## BiAlO2S [P4mm]
BEEF-vdW results
mean electron effective mass: 0.41 m_e

## Na₄ZnSb₂ [R-3m]
PBEsol results
mean electron effective mass: 0.16 m_e